rhombohedral PbHgS$_{2}$ in R$\bar{3}$m, rhombohedral, at 1.5 gigapascals; r²SCAN; atomic volume 23.2 A^3/atom
Ba3V2O3S4 in P63; r2SCAN+rVV10; magnetic moment per atom 0.17 μB per atom
tetragonal PtPd$_{5}$As in P4/mmm, tetragonal, +1.5% biaxial strain in (001), no Poisson relaxation; TM; calculated bandgap energy 0.00 eV
tetragonal Ca$_{4}$BiTe$_{2}$Br in I4/mmm, tetragonal; HSE; cell parameter a 8.977 angstrom; unit-cell edge length b 8.977 angstrom; c-axis length 12.90 angstrom; crystallographic density D$_{x}$ 4.499 g/cc; mean nearest-neighbour distance 3.148 angstrom